DFT results

## the reaction Mo(NO)* → Mo* + NO* on Mo(110)
rev-vdW-DF2 results
Mo-O distance in the transition state (breaking bond): 2.43 Å
magnitude of the transition state's imaginary frequency (rigid slab): 54 cm-1
net Bader charge on the adsorbate in the transition state: -1.13 e
zero-point correction to the forward barrier: -0.02 eV

## decomposition of adsorbed MoO(OH) to adsorbed MoO and OH over the Mo/N-terminated (001) surface of β-Mo2N
rev-vdW-DF2 results
Mo-O distance in the transition state (breaking bond): 3.11 Å
magnitude of the transition state's imaginary frequency (rigid slab): 158 cm-1
net Bader charge on the adsorbate in the transition state: -0.96 e
zero-point correction to the forward barrier: -0.01 eV

## cleavage of oxygen from surface-bound MoO2Cl, with MoOCl and O both staying adsorbed, on tetragonal MoSi2(112) terminated by silicon
rev-vdW-DF2 results
remark: the saddle has no imaginary mode on a rigid slab
Mo-O distance in the transition state (breaking bond): 2.22 Å
net Bader charge on the adsorbate in the transition state: -2.11 e
zero-point correction to the forward barrier: -0.02 eV